First-principles data

With r2SCAN, we obtain for arsenic-site bismuth (BiAs) in orthorhombic Sr2CaNAs in No. 74 (1 of 8 replaced) a substitution energy of 0.4 eV.
With rVV10, we obtain for sulfur-site arsenic (AsS) (site 5 of 7) in monoclinic HfSn3S7Se in No. 8 (1 of 14 replaced) (remark: doubtful: it relaxed to a cell whose proportions differ from the given one's by over 8%) a substitution energy of 1.8 eV.
With r2SCAN, we obtain for phosphorus-site tin (SnP) in triclinic LiHAlPO5 in No. 2 (1 of 4 replaced) a substitution energy of 7.1 eV.
Calculations on magnesium-site zinc (ZnMg) (14-fold site) in tetragonal Ca2Mg3Y in No. 123 (1 of 12 replaced) with r2SCAN yield a substitution energy of -0.3 eV.
With PBEsol, we obtain for yttrium-site lutetium (LuY) (site 2 of 2) in monoclinic Y3GeTe2 in No. 12 (1 of 18 replaced) a substitution energy of 0.4 eV.
Calculations on silicon-site aluminum (AlSi) in tetragonal Zr2Ti2GeSi in No. 99 (1 of 4 replaced) with r2SCAN yield a substitution energy of 1.6 eV.
With MACE-MPA-0 (machine-learned potential), we obtain for yttrium-site zirconium (ZrY) in orthorhombic YCu4 in No. 69 (1 of 6 replaced) a substitution energy of 0.3 eV.
With LDA, we obtain for cadmium-site mercury (HgCd) in tetragonal BeCdGe2P4 in No. 82 (1 of 5 replaced) (remark: doubtful: it includes the strain energy of another functional's geometry) a substitution energy of 0.3 eV.